First-principles data

Formula  Theory  Distance to the nearest Mo atom (at its lowest site) [Å]  Height above the clean surface's outermost atom (at its lowest site) [Å]  Bader charge (at its lowest site) [e]  Magnitude of its Hirshfeld spin moment (at its lowest site) [μB]
Ag/Mo(100) (single adatom)  PBEsol  2.82  1.79  -0.40  0.00